Compound & System & Method & Remark & Result \\
\hline
Al(N(CH$_3$)$_2$)* + H* → Al* + HN(CH$_3$)$_2$* at the Al-terminated NiAl(100) surface & - & harmonic transition-state theory on r²SCAN+rVV10//rev-vdW-DF2 & the same calculation in rev-vdW-DF2 missed its lab check on barriers; the saddle is only one stage's, and another may be higher; DFT didn't follow the whole path & log₁₀(k$_1$/s⁻¹), forward step, per site with θ = 1 for each adsorbed reactant, T = 200 °C -1.6; log₁₀(k$_1$/s⁻¹), forward step, per site with θ = 1 for each adsorbed reactant, T = 300 °C 1.2; log₁₀(k$_1$/s⁻¹), forward step, per site with θ = 1 for each adsorbed reactant, T = 400 °C 3.1; log10 of the backward rate constant in site⁻¹ s⁻¹ at 300 °C and unit coverages 3.9 \\
surface step Al(CH$_3$)I* → AlI* + CH$_3$* on aluminum/copper-terminated η2-CuAl(001), cell axes b < c < a & - & harmonic transition-state theory on optB88-vdW//rev-vdW-DF2 & the same calculation in rev-vdW-DF2 missed its lab check on barriers & log10(k$_1$/s⁻¹), forward step, T = 200 °C 5.6; log10(k$_1$/s⁻¹), forward step, T = 300 °C 6.7; log10(k$_1$/s⁻¹), forward step, T = 400 °C 7.5; log10 of the backward rate constant in site⁻¹ s⁻¹ at 300 °C and unit coverages 6.1 \\
reaction AlH3(N(CH3)3)* → AlH2(N(CH3)3)* + H* on Mo(110) precovered with 3.6 N(CH3)2 per nm² & 1.12 nm² cell & harmonic transition-state theory on rev-vdW-DF2 & this method missed its lab check on clean surfaces' barriers; the layer rearranges into a higher form than its reference, and a lower one may exist; it may split as it lands; may be too fast, as any rise to the separated fragments isn't counted & log10(k$_1$/s⁻¹), forward step, T = 200 °C 12.9; log10(k$_1$/s⁻¹), forward step, T = 300 °C 13.0; log10(k$_1$/s⁻¹), forward step, T = 400 °C 13.0 \\
SiH$_2$I$_2$* dissociating to SiH$_2$I* + I* on Co/Si-terminated CoSi(100) at 1.3 iPr-amd/nm² & 1.56 nm² cell, iPr-amd: N,N'-diisopropylacetamidinate & harmonic transition-state theory on RPBE//rev-vdW-DF2 & - & log10(k$_1$/s⁻¹), forward step, T = 200 °C 6.8; log10(k$_1$/s⁻¹), forward step, T = 300 °C 7.9; log10(k$_1$/s⁻¹), forward step, T = 400 °C 8.7; log10 of the backward rate constant in site⁻¹ s⁻¹ at 300 °C and unit coverages -0.8; log10 of the probability of reaction per impinging gas molecule at 300 °C, provided the layer does not block it -8.3 \\
loss of one H atom from adsorbed CH$_3$CH$_2$OH to the Ru(0001) surface, leaving CH$_2$CH$_2$OH* and H*, at a CH$_2$CHCHCH$_2$ precoverage of 2.0 per nm² & 1.02 nm² cell & harmonic transition-state theory on rev-vdW-DF2 & this method missed its lab check on clean surfaces' barriers & log10(k$_1$/s⁻¹), forward step, T = 200 °C 4.9; log10(k$_1$/s⁻¹), forward step, T = 300 °C 6.1; log10(k$_1$/s⁻¹), forward step, T = 400 °C 7.0; log10 of the backward rate constant in site⁻¹ s⁻¹ at 300 °C and unit coverages 4.9 \\
reaction AlH(EtCp)* → AlH* + (EtCp)* on Al/Ru-terminated RuAl(110) & - & harmonic transition-state theory on optB88-vdW//rev-vdW-DF2 & the same calculation in rev-vdW-DF2 missed its lab check on barriers; an adsorbate's ring lies on the surface, and has nearly left its metal & log10(k$_1$/s⁻¹), forward step, T = 200 °C 8.1; log10(k$_1$/s⁻¹), forward step, T = 300 °C 9.2; log10(k$_1$/s⁻¹), forward step, T = 400 °C 9.9 \\
H-transfer step from adsorbed CH$_2$CHC to the Ir(100) surface, CH$_2$CHC* → CHCHC* + H* & - & harmonic transition-state theory on optB88-vdW//rev-vdW-DF2 & the same calculation in rev-vdW-DF2 missed its lab check on barriers & log10(k$_1$/s⁻¹), forward step, T = 200 °C 7.7; log10(k$_1$/s⁻¹), forward step, T = 300 °C 8.6; log10(k$_1$/s⁻¹), forward step, T = 400 °C 9.3; log10 of the backward rate constant in site⁻¹ s⁻¹ at 300 °C and unit coverages 6.5 \\
loss of one H atom from adsorbed Rh(CH$_2$CHCH$_2$)$_3$ to the Rh(211) surface, leaving Rh(CH$_2$CHCH$_2$)$_2$(CH$_2$CHCH)* and H*, at a NH precoverage of 7.9 per nm² & 1.78 nm² cell & harmonic transition-state theory on r²SCAN+rVV10//rev-vdW-DF2 & the same calculation in rev-vdW-DF2 missed its lab check on clean surfaces' barriers; an adsorbed state may be short-lived; the layer rearranges into a higher form than its reference, and a lower one may exist; the barrier may be too low, as DFT didn't follow the whole path; the slab's lower magnetic state isn't used; may be too fast, as any rise to the separated fragments isn't counted & log10(k$_1$/s⁻¹), forward step, T = 200 °C 3.6; log10(k$_1$/s⁻¹), forward step, T = 300 °C 5.3; log10(k$_1$/s⁻¹), forward step, T = 400 °C 6.5 \\
reaction MoH2(Cp)* → MoH(Cp)* + H* on Mo/Si-terminated tetragonal MoSi2(110) & - & harmonic transition-state theory on r²SCAN+rVV10//rev-vdW-DF2 & the same calculation in rev-vdW-DF2 missed its lab check on barriers & log10(k$_1$/s⁻¹), forward step, T = 200 °C 9.6; log10(k$_1$/s⁻¹), forward step, T = 300 °C 10.3; log10(k$_1$/s⁻¹), forward step, T = 400 °C 10.7; log10 of the backward rate constant in site⁻¹ s⁻¹ at 300 °C and unit coverages 8.5 \\
reaction Cu(hfac)2* → Cu(hfac)* + hfac* on Al-terminated θ-CuAl2(001) precovered with 1.6 CH3CH(CH2)CH3 per nm² & 1.83 nm² cell, hfac: hexafluoroacetylacetonate & harmonic transition-state theory on RPBE//rev-vdW-DF2 & the surface itself rearranges; an adsorbed state may be short-lived; it may split as it lands; the layer has a lower arrangement that the search missed; the saddle has no imaginary mode on a rigid slab; may be too fast, as any rise to the separated fragments isn't counted & log10(k$_1$/s⁻¹), forward step, T = 200 °C 12.6; log10(k$_1$/s⁻¹), forward step, T = 300 °C 12.6; log10(k$_1$/s⁻¹), forward step, T = 400 °C 12.5 \\
Al(N(CH$_3$)$_2$)F$_2$* → Al(N(CH$_3$)$_2$)F* + F* on the Al-terminated Ni$_2$Al$_3$(10-11) surface & - & harmonic transition-state theory on RPBE//rev-vdW-DF2 & - & log10(k$_1$/s⁻¹), forward step, T = 200 °C 7.9; log10(k$_1$/s⁻¹), forward step, T = 300 °C 8.8; log10(k$_1$/s⁻¹), forward step, T = 400 °C 9.5; log10 of the backward rate constant in site⁻¹ s⁻¹ at 300 °C and unit coverages 10.6; log10 of the reactive uptake coefficient per gas-surface collision at T = 300 °C 0.0 \\
SiH$_3$CH$_3$(ads) → CH$_3$(ads) + SiH$_3$(ads) on CoSi$_2$(111) (Si termination, Si precoverage 16.1 nm⁻²) & 1.12 nm² cell & harmonic transition-state theory on rev-vdW-DF2 & this method missed its lab check on clean surfaces' barriers & log10(k$_1$/s⁻¹), forward step, T = 200 °C -4.5; log10(k$_1$/s⁻¹), forward step, T = 300 °C -1.8; log10(k$_1$/s⁻¹), forward step, T = 400 °C 0.1; log10 of the backward rate constant in site⁻¹ s⁻¹ at 300 °C and unit coverages -10.1; log10 of the reactive uptake coefficient per gas-surface collision at T = 300 °C -14.4 \\
reaction Si3H8* + F* → SiH3SiH2SiH2* + HF* on Si-terminated MnP-type RhSi(011) (axes b < a < c) precovered with 10.1 F per nm² & 1.58 nm² cell & harmonic transition-state theory on RPBE//rev-vdW-DF2 & the surface itself rearranges; the layer rearranges into a lower form than its reference; the layer has a lower arrangement that the search missed; may include a further rebuilding of the surface; only an estimate, as no saddle converged & log₁₀(k$_1$/s⁻¹), forward step, per site with θ = 1 for each adsorbed reactant, T = 200 °C -10.6; log₁₀(k$_1$/s⁻¹), forward step, per site with θ = 1 for each adsorbed reactant, T = 300 °C -6.2; log₁₀(k$_1$/s⁻¹), forward step, per site with θ = 1 for each adsorbed reactant, T = 400 °C -3.1 \\
reaction Ti(N(CH3)2)3(Cp)* → Ti(N(CH3)2)2(Cp)* + N(CH3)2* on Si-terminated TiSi(210) (axes b < c < a) & - & harmonic transition-state theory on RPBE//rev-vdW-DF2 & the reactant is unbound in this method, so this means little & log10(k$_1$/s⁻¹), forward step, T = 200 °C 1.5; log10(k$_1$/s⁻¹), forward step, T = 300 °C 3.3; log10(k$_1$/s⁻¹), forward step, T = 400 °C 4.6 \\
the reaction N2* → 2 N* on Si/Ti-terminated Ti5Si3(0001) & - & harmonic transition-state theory on RPBE//rev-vdW-DF2 & the program warned about an electronic state & log10(k$_1$/s⁻¹), forward step, T = 200 °C 5.6; log10(k$_1$/s⁻¹), forward step, T = 300 °C 6.9; log10(k$_1$/s⁻¹), forward step, T = 400 °C 7.9; log10 of the reactive uptake coefficient per gas-surface collision at T = 300 °C 0.0 \\
the reaction PH3* → PH2* + H* on Cu(111) & - & harmonic transition-state theory on optB88-vdW//rev-vdW-DF2 & the same calculation in rev-vdW-DF2 missed its lab check on barriers & log10(k$_1$/s⁻¹), forward step, T = 200 °C 5.8; log10(k$_1$/s⁻¹), forward step, T = 300 °C 7.0; log10(k$_1$/s⁻¹), forward step, T = 400 °C 7.8; log10 of the backward rate constant in site⁻¹ s⁻¹ at 300 °C and unit coverages 6.9; log10 of the reactive uptake coefficient per gas-surface collision at T = 300 °C -1.7 \\